First-principles data

At the HSE06 level, Na on the In site (NaIn) in c-In2O3 (charge -1, spin 1/2, on the In site with 6 O at a mean 2.18 Å, about C1 symmetry, nucleus: In with 6 O at 2.08 to 2.40 Å, 2.4 Å from the atom with the most spin) (remark: this charge is never the stable one) shows an e²Qq/h of ¹¹⁵In of 130 MHz, a nuclear quadrupole coupling asymmetry η of 0.33, a site spin magnetisation (Voronoi-cell integration) of -0.007 electrons, a s contribution to the site's PAW-sphere spin magnetisation of -0.009 electrons, a Np↑ − Np↓ in the atom's PAW sphere of -0.007 electrons and a d contribution to the site's PAW-sphere spin magnetisation of 0.006 electrons.

According to DD-PBE0 on HSE06 geometries, Cr on Ga's site in InGaZnO4 (P2/m) (Ga and Zn ordered in rows, charge 0, spin 3/2, about Cs symmetry, nucleus: In with 6 O at 2.15 to 2.21 Å, 3.63 Å from the atom with the most spin, mean of 2 alike) (remark: the sign means little, as η is near 1) has an e²Qq/h of ¹¹⁵In of 152 MHz.